Computed values

Calculations on electron-impact cracking of PHCl gas to PH⁺ + Cl + 2e⁻ with CCSD(T)//ωB97X-D3(BJ) (remark: not checked against measurements) yield a thermochemical threshold energy at 0 K of 13.36 eV. With rev-vdW-DF2, we obtain for adsorbed CH2NC(CH3)NCH2 on the Ni-terminated (100) surface of δ-Ni2Si (axis convention b < a < c) a shortest bond from adsorbate C to surface Ni of 2.00 Å, a shortest bond from adsorbate N to surface Si of 1.84 Å, a shortest bond from adsorbate N to surface Ni of 1.95 Å, a longest C-N bond length within the adsorbate of 1.44 Å and a C-C bond length within the adsorbate of 1.50 Å. Calculations on an oxygen interstitial in rutile SnO2 (charge +1, spin 1/2, about C1 symmetry, nucleus: O with 1 O at 1.31 Å and 2 Sn at 2.09 to 2.34 Å, part of the defect and with the most spin, mean of 2 alike) with r2SCAN on HSE06 geometries (remark: in a test radical the isotropic part was over 25% off the all-electron value) yield an isotropic ¹⁷O hyperfine coupling a of -61.8 MHz and an axial ¹⁷O hyperfine coupling b (A∥ = a + 2b) of -79.3 MHz. With r2SCAN+rVV10, we obtain for tetrakis(dimethylamido)hafnium adsorbed on a full inhibitor layer of 3-hexyne (bound by hexyne → C6H9* + ½ H2; 3.4 per nm²), less one molecule per cell, on W(110) (clean surface) (1.48 nm² periodic slab model) a shortest distance from the molecule's H to the surface's W of 3.13 Å, a height of the precursor's Hf above the undisturbed layer's top heavy atom of 2.3 Å and a net Bader charge of the adsorbed molecule of 0.00 e. Calculations on fcc Ir Σ5 (001) twist grain boundary containing Cu (0.74 nm² per solute atom) with PBEsol (remark: only its sign in r2SCAN was checked against measurements) yield a Rice-Wang change in the work of separation per solute atom (negative if embrittling) (solute at its most stable site on either fracture surface) of -0.53 eV. With ωB97M-V//ωB97X-D3(BJ), we obtain for gaseous ScH3 (name: scandium trihydride) a Sc 3d share of the extra electron's orbital in the relaxed anion of 64 %, a Sc 4s share of the extra electron's orbital in the relaxed anion of 19 %, a share of the extra electron's orbital in the relaxed anion that lies outside the free atoms' occupied shells of 17 % and a root-mean-square radius of the extra electron's orbital in the relaxed anion of 1.7 Å. With HSE06 ΔSCF on r2SCAN geometries, we obtain for a missing gallium atom adjacent to a hydrogen interstitial defect in GaN (charge -2, atom: N with 3 Ga at 1.86 Å, 2.1 Å from the defect) (remark: such values missed their lab check) a core-level N 1s binding-energy shift (relative to the perfect crystal) of -2.16 eV. Calculations on polar o-ZrO2 with 6.25% of the cations replaced by Sc and 1.56% of the O sites left vacant as compensation (biaxially strained (-1%) (001) film, single Zr30Sc2O63 SQS, coherent polarization reversal by exchange of the polar and nonpolar spacer layers) with LDA (remark: not checked against measurements) yield a switching barrier of 32.6 meV per formula unit, an energy of the reversed state relative to the start, with the dopants left in place of 16.2 meV per formula unit and a spontaneous polarization (half the charge switched along c) of 53.8 μC/cm². With ωB97M-V//ωB97X-D3(BJ), we obtain for the gas-phase dissociative electron attachment e⁻ + RhCp(CNMe) → Rh(CNMe)⁻ + Cp (CNMe: methyl isocyanide) (remark: not checked against measurements; a ground state's spin is unsure) a thermochemical threshold energy at 0 K of 2.47 eV. Calculations on a copper-on-zinc substitution adjacent to a nitrogen-on-oxygen substitution in ZnO (charge +2, spin 1, about Cs symmetry, nucleus: O with 1 Cu at 1.85 Å and 3 Zn at 1.96 to 2.00 Å, 2.99 Å from the atom with the most spin, mean of 2 alike) with HSE06 yield a net p spin on the atom (in its PAW sphere) of 0.060 electrons. With B3LYP-D4/C-PCM, we obtain for the fifth transition state in the aqueous cleavage of the Si-N bond of Si(NH2)F2-NHSiH3 (a cluster model of silicon nitride) by acid hydrolysis with H3O⁺ (3 further explicit waters, etchant at 1 mol/L, associative path; at this point: Si-N breaks and H transfer) a Si-N distance (bond to the leaving group) of 3.060 Å and a magnitude of the imaginary frequency of 101 cm-1. With HSE06 ΔSCF, we obtain for a Si atom (bonded to 1 O at 1.61 Å, 2 C at 1.86 to 1.88 Å and 1 Si at 2.17 Å; bonded to the added Si; 0.6 Å into the 4H-SiC from the interface at the Si face (0001) of 4H-SiC) at Si on C's site (charge 0; 1.1 Å into the 4H-SiC from the interface at the Si face (0001) of 4H-SiC) in a stack of SiO2 on polar 4H-SiC surfaces (remark: atoms' shifts narrowly missed their lab check; one small model of the interface; the frozen core made Si's shifts 12% too large in test molecules) a core-level Si 2p binding-energy shift (relative to the mean line inside the 4H-SiC without the defect) of -0.10 eV. Calculations on the system of one Ne atom and a single unsupported 1H-WS2 sheet without defects (at the TS for diffusion through the layer) with r2SCAN+rVV10 yield a distance from the sheet's mid-plane of 0.65 Å, a Bader charge of Ne of -0.12 e, a shortest distance from the guest Ne to the sheet's W of 2.17 Å, a widening of the opening (mean in-plane move of the nearest atoms away from the guest) of 0.26 Å, a largest displacement of an atom of the sheet of 0.31 Å and a deformation energy of the sheet of 2.83 eV. With PBE0-D3(BJ)//ωB97X-D3(BJ), we obtain for the gas-phase dissociative ionization e⁻ + Ta(NtBu)(NMe2)3 → Ta(NMe2)3⁺ + NtBu + 2 e⁻ (remark: not checked against measurements) a thermochemical threshold energy at 0 K of 10.93 eV. Calculations on the reaction [C5H14NSi]* + Ta(NtBu)(NMe2)3 → NMe2* + [C5H14NSi]Ta(NtBu)(NMe2)2* (Ta(NtBu)(NMe2)3 = (tert-butylimido)tris(dimethylamido)tantalum) at a full inhibitor layer of (dimethylamino)trimethylsilane (bound by SiMe3(NMe2) → SiC5H14N* + ½ H2; 1.9 per nm²) on Ru(0001) (clean surface) (1.57 nm² supercell, gas pressure 10 Pa) with transition-state theory on r2SCAN+rVV10 (remark: not checked against measurements; from a constrained structure, not a true saddle; with estimated vibrations) yield a log10 of the prefactor of the reaction from the adsorbed state in s⁻¹ (250 °C) of 9.3 and a log10 of the rate constant of the reaction from the adsorbed state in s⁻¹ (250 °C) of -15.6. Calculations on the Σ9 (110) twist grain boundary in bcc Nb with LAK + Landauer transport (remark: the same calculation in r2SCAN missed its lab check) yield a specific resistance of 0.739 fΩ m², a mean electron reflection probability of 57.7 % and a Landauer conductance per area of 0.7803 ×10¹⁵ S/m².